{"compound": "monoclinic Ga₂O₃", "system": "Ag_Ga defect, charge -1, spin 1/2, on the Ga site with 6 O at a mean 2.00 Å, about C1 symmetry, nucleus: O with 2 Ga at 1.80 Å and 1 Ag at 2.08 Å, 2.08 Å from the atom with the most spin", "method": "DD-PBE0 on HSE06 geometries", "Fermi contact hyperfine coupling a_iso of ¹⁷O [MHz]": -80.0, "anisotropic part b of the ¹⁷O hyperfine interaction (A∥ = a_iso + 2b) [MHz]": -15.7, "¹⁷O NQCC [MHz]": 7.08, "local spin population from Voronoi analysis [electrons]": 0.095}
{"compound": "excess Ni atom in non-crystalline Al₃O₃N", "system": "total cell charge -1, mean over cells of the lowest-energy site", "method": "r²SCAN", "remark": "a learned potential made the glass", "net Bader charge of Ni [e]": -0.46, "total magnetic moment [μB]": 1}